DFT results

zinc-blende CdS in F-43m, As on Cd's site | DD-RSH-CAM (remark: a further charge may be stable) | highest stable defect charge state: 3 e | lowest stable charge state q: 0.00 e
amorphous InGaZnO₄ with a low mass density of 5.53 g cm⁻³, O atom (bonded to 1 In, 1 Ga and 2 Zn; 2.50 Å from the defect) at interstitial H (charge -1; as H on metal; nearest metals Zn at 1.7 Å, Ga at 1.8 Å, Zn at 2.2 Å, Ga at 2.9 Å and Ga at 3.1 Å) | HSE06 on r2SCAN geometries (remark: such values missed their lab check; a learned potential made the glass; usually not the lowest form at this charge) | ¹⁷O QCC (C_Q): 3.64 MHz
the reaction CH2CH* + O* → CH2C* + OH* on Ru(0001) | rev-vdW-DF2 (remark: this method missed its lab check) | ΔE‡ from the separately adsorbed reactants: 1.30 eV
Si in Fd-3m, (111) surface, 28.3 Å slab, cut between atomic planes 2.36 Å apart, reconstructed in a cell of 3.85 × 6.66 Å | DFT-r2SCAN (remark: may be a surface state) | binding energy of the highest occupied state relative to the vacuum level: 5.00 eV
HCN(ads) → CN(ads) + H(ads) on Si-terminated tetragonal MoSi₂(112) | harmonic transition-state theory on rev-vdW-DF2 (remark: this method missed its lab check on barriers; the surface itself rearranges) | 200 °C forward rate constant, log10(k/s⁻¹): 0.7 | 300 °C forward rate constant, log10(k/s⁻¹): 3.0 | 400 °C forward rate constant, log10(k/s⁻¹): 4.6
3-layer WSe₂ with mixed 3R/2H stacking (AbA BcB CbC), sites lettered from the bottom, anions in capitals | DFT (LDA) (remark: not checked against measurements) | distance between neighboring atomic planes at the interface of layers 1 and 2 from the bottom: 3.083 angstrom | distance between neighboring atomic planes at the interface of layers 2 and 3 from the bottom: 3.066 angstrom
the reaction TiCl4(g) + 7/2 [AlI3]2(g) + 13/2 H2(g) → Al3Ti(s) + 4 AlClI2(g) + 13 HI(g) | optB88-vdW//rev-vdW-DF2 (remark: this method missed its lab check, putting depositions too far uphill) | electronic contribution to the reaction energy: 15.54 eV | Gibbs free energy of reaction at 200 °C and 1 bar partial pressure of each gas: 10.45 eV | Gibbs free energy of reaction at 300 °C and 1 bar partial pressure of each gas: 9.51 eV | Gibbs free energy of reaction at 400 °C and 1 bar partial pressure of each gas: 8.58 eV
Pd₅AgP in P4/mmm, tetragonal, averaged over orientations, single crystal with fully diffuse surfaces | RPBE + a Boltzmann size-effect model (remark: not checked against measurements; its bulk resistivity comes from a calculation that missed its lab check) | electrical resistivity as a 5 nm thin film at 295 K: 24.2 μΩ·cm | electrical resistivity as a 10 nm thin film at 295 K: 18.0 μΩ·cm | electrical resistivity as a 20 nm thin film at 295 K: 14.6 μΩ·cm | electrical resistivity as a 50 nm thin film at 295 K: 12.5 μΩ·cm
an N vacancy in a stack of amorphous HfO2 and amorphous SiO2 between TiN(001) electrodes with 1.7 more O per nm², in the electrode's outer plane at interface 1 (with the amorphous HfO2), at a site bonded to 5 Ti, 8.6×10¹³ per cm² | DFT-PBEsol (remark: one site in one model; only its sign was checked against measurements) | ΔΦB,n (> 0 when the effective work function increases): -0.07 eV
*AlH(CH₃)₂F → *AlH(CH₃)₂ + *F on the Al/Ir-terminated IrAl(110) facet | optB88-vdW//rev-vdW-DF2 (remark: the same calculation in rev-vdW-DF2 missed its lab check; a bond is so stretched that an adsorbate may be little more than its pieces) | activation barrier relative to the adsorbed reactant: 1.02 eV
reactant complex of the gas-phase abstraction Ni(acac)2 + OH → Ni(CH3C(O)CHC(CH2)O)(acac) + H2O, quartet; acac: acetylacetonate | r2SCAN-D4//ωB97X-D3(BJ) (remark: not checked against measurements; a ground state's spin is unsure) | enthalpy relative to the separated reactants at 298 K: -152.8 kJ/mol
2H-MoTe2 in P63/mmc, interstitial Mg, in the growth that favours it most, with chemical potentials relative to the elements of -1.7 eV for Mg | r2SCAN+rVV10 with HSE06 band edges (remark: a lower state may be missing; not checked against measurements) | charge-state +2 formation energy (EF at the VB maximum): 0.92 eV | charge-state +1 formation energy (EF at the VB maximum): 1.89 eV | charge-state 0 formation energy (EF at the VB maximum): 3.02 eV | formation energy for EF in the middle of the band gap: 2.11 eV
amorphous Si₃N₄, surface groups: 4.3 NH₂/nm² + 4.3 NH/nm², reaction [C6H4N3]* + Ru(tmm)(CO)3 → [C6H4N3]Ru(tmm)(CO)2* + CO (Ru(tmm)(CO)3 = tricarbonyl(trimethylenemethane)ruthenium) at a full inhibitor layer of benzotriazole (bound by benzotriazole + NH2* → C6H4N3* + NH3; 3.4 per nm²), less one molecule per cell,, 1.16 nm² cell, gas at 10 Pa | transition-state theory on HSE06-D3(BJ)//r2SCAN+rVV10 (remark: not checked against measurements; from a constrained structure, not a true saddle; its edge-sharing tetrahedra may be unusually reactive; one patch of a glass that a learned potential made; the slab has a lower form; with estimated vibrations) | log10 of the surface reaction rate constant relative to the adsorbed state, k in s⁻¹, T = 250 °C: -6.1
hydroxylated α-cristobalite SiO₂(101) (single silanols, 4.9 OH/nm²), Si atom (in Cl4HOSi2; bonded to O, Cl and Si, and to O of the surface) of the adsorbed product of the step O-Si(SiCl3)Cl2* + H2O → O-Si(SiCl3)Cl(OH)* + HCl (earlier: Si2Cl6 binds at O-H and loses Cl as HCl; SiCl3 = trichlorosilyl), coverage 0.61 per nm² | r2SCAN on r2SCAN+rVV10 geometries (remark: the product may have lower forms) | ground-state Bader charge of Si: 2.55 e | Bader charge of Si with the core hole (hole charge included): 1.96 e | adsorbate's uptake of Bader electrons in response to core ionisation (overstates the charge transfer): 0.22
bare Mo(110), reaction C4H9S* → C4H8 + SH* at a full inhibitor layer of butanethiol (bound by BuSH → C4H9S* + ½ H2; 5.9 per nm²), 1.54 nm² cell | transition-state theory on r2SCAN+rVV10 (remark: this method missed its lab check on layers' densities and losses; a higher saddle may lie on the way; with estimated vibrations) | Arrhenius activation energy of the forward reaction at 250 °C: 1.67 eV | decadic logarithm of the prefactor k0 (in s⁻¹) for the forward step at 250 °C: 13.2 | lg(k_forward/s⁻¹) at 250 °C: -2.9 | log10(k_rev/s⁻¹) at 250 °C: 7.7
scission of chemisorbed SiClF into adsorbed SiCl and adsorbed F on CsCl-type RuSi(110) with Ru/Si termination | harmonic transition-state theory on r2SCAN+rVV10//rev-vdW-DF2 (remark: the same calculation in rev-vdW-DF2 missed its lab check on barriers) | 200 °C forward rate constant, log10(k/s⁻¹): 3.5 | 300 °C forward rate constant, log10(k/s⁻¹): 5.1 | 400 °C forward rate constant, log10(k/s⁻¹): 6.2 | base-10 logarithm of the per-site reverse rate constant in s⁻¹ at 300 °C and unit coverages: 11.6
*CH₃CH → *CH₂CH + *H on the Ni/Si-terminated NiSi(111) facet | rev-vdW-DF2 | dTS(C-H), breaking bond: 1.47 angstrom | imaginary frequency of the transition state (magnitude, rigid slab): 1175 1/cm | q_ads(TS), net Bader charge: -1.49 e | ZPE correction to the forward barrier: -0.16 eV
HfVSi in P4/nmm, tetragonal, r2SCAN structure | HSE06 + Boltzmann transport with a constant mean free path (remark: not checked against measurements) | transverse orbital magnetoresistance Δρ/ρ at Bλ = 100 T nm (averaged over three axes): 1.1 % | transverse orbital magnetoresistance Δρ/ρ at Bλ = 1000 T nm (averaged over three axes): 26 % | longitudinal orbital magnetoresistance Δρ/ρ at Bℓ = 100 T nm, averaged over three axes: 0.22 % | longitudinal orbital magnetoresistance Δρ/ρ at Bℓ = 1000 T nm, averaged over three axes: 5.3 %
gas-phase reaction CoCp(CO) + cyclo[NHSiH2NHSiH2] → CoH(cyclo[NSiH2NHSiH2])Cp(CO), second reactant: a molecular model of a silazane ring of two Si; surface modeled: silicon nitride | transition-state theory with Eckart tunneling on PBE0-D3(BJ)//ωB97X-D3(BJ) (remark: not checked against measurements; a structure keeps a stray imaginary mode; needs a change of spin, so may be far slower) | log10 of the singlet-channel high-pressure limiting rate coefficient in cm³ molecule⁻¹ s⁻¹ at 100 °C: -27.1 | log10 of the singlet-channel high-pressure limiting rate coefficient in cm³ molecule⁻¹ s⁻¹ at 200 °C: -24.8 | log10 of the singlet-channel high-pressure limiting rate coefficient in cm³ molecule⁻¹ s⁻¹ at 300 °C: -23.2 | log10 of the singlet-channel high-pressure limiting rate coefficient in cm³ molecule⁻¹ s⁻¹ at 400 °C: -22.1
clean (110) facet of W, H2 adsorbed, 1.13 nm² cell, gas at 10 Pa | transition-state theory on rev-vdW-DF2//r2SCAN+rVV10 (remark: this method missed its lab check on desorption; the adsorbed molecule has a nearly broken bond) | log10 θ_mol,eq (fractional, non-reactive) at 250 °C: -5.9
YPd2Ge in Pnma, r2SCAN structure, axes c < b < a | HSE06 + Boltzmann transport with a constant mean free path (remark: the same calculation in r2SCAN missed its lab check; so anisotropic that a polycrystal's value can lie far from the mean) | ordinary low-field Hall coefficient RH for B ∥ a at 295 K (negative for electrons): -3.22 ×10⁻¹⁰ m³/C | normal Hall coefficient at 295 K (low field along b, negative for n-type conduction): 4.03 ×10⁻¹⁰ m³/C | low-field ordinary Hall coefficient RH at 295 K for B ∥ c: -12.7 ×10⁻¹⁰ m³/C | ordinary ⟨RH⟩ (295 K, B → 0, orientation average): -3.95 ×10⁻¹⁰ m³/C
amorphous Al₂O₃ film surface with an areal OH density of 7.2/nm², reaction O-H* + AlMe2(OiPr) → O-AlMe(OiPr)* + CH4 (AlMe2(OiPr) = isopropoxodimethylaluminium) at a full inhibitor layer of aniline (bound by aniline + OH* → C6H6N* + H2O; 4.5 per nm²), 1.11 nm² cell | HSE06-D3(BJ)//r2SCAN+rVV10 (remark: not checked against measurements; one patch of a glass that a learned potential made; the slab has a lower form) | energy of the transition state with respect to the separated reactants: 0.74 eV | activation barrier from the adsorbed state: 1.30 eV | change in transition-state energy due to the inhibitor (inhibited − uninhibited, most favorable site on each): 2.63 eV | overall reaction energy, separated reactants to separated products: -1.18 eV
4H-SiC in P6₃mc, hexagonal, pair made of vanadium substituting for Si and a Si-on-C antisite, 4H polytype, charge +2, Cs symmetry, local vibrational mode: the 3rd highest of 5, mostly of atoms other than the defect's Si, in a phonon gap | HSE06 at r2SCAN's lattice (remark: its lab check passed, but had no case like this) | harmonic vibrational frequency: 697 1/cm
monoclinic HfO2 in P21/c, F on O's site next to N on O's site, charge +1, spin 1/2, on the O site with 3 Hf at a mean 2.08 Å and the O site with 3 Hf at a mean 2.08 Å, about C1 symmetry, nucleus: N with 3 Hf at 2.10 to 2.18 Å, part of the defect and with the most spin | DFT-HSE06 (remark: this charge is never the stable one) | isotropic ¹⁴N hfcc: 16.5 MHz | dipolar hyperfine coupling T of ¹⁴N (A∥ = A_iso + 2T): 36.2 MHz | ¹⁴N nuclear quadrupole coupling constant: 6.65 MHz | quadrupolar asymmetry parameter ηQ: 0.08 | net spin within the atom's Voronoi cell: 0.848 electrons | s contribution to the site's PAW-sphere spin magnetisation: 0.016 electrons